LaZrAs2 in R-3m by MACE-MPA-0 (machine-learned potential) (remark: without LO-TO splitting) => ω_max(Γ) 197 cm^-1